Computed values

Crystal; Space group; System; Method; Result
GaB₄P₄Sb; #82; -; LDA; computed band gap 0.96 eV
CaMgLa₂; #25; -; GGA-PBEsol; volume 32.2 Å³/atom
VTa₂NbC₄; #47; -; r²SCAN; formation energy -0.67 eV/atom
CsSiSe₃; #2; -; r²SCAN; density 3.921 g/cm³
cubic perovskite CsMgCl3; Pm-3m; -; B3PW91; volume 26.6 Å³/atom
Mo₄Pt₃Ag; #35; -; PET-OMat-S (machine-learned potential); formation energy -0.10 eV/atom
Mn₂N (dimanganese nitride); #194; +2.4% biaxial strain in the (0001) plane; vdW-DF-cx; volume 8.8 Å³/atom
Nb₂Pd; #69; +0.5% biaxial strain in the (100) plane; HSE12s; "density of states within about 0.2 eV of the Fermi level 0.569 states/eV per atom; mean Fermi velocity 6.093 10⁵ m/s; energy relative to the unstrained cell 0.439 meV/atom; mean in-plane stress, positive in tension 0.848 GPa"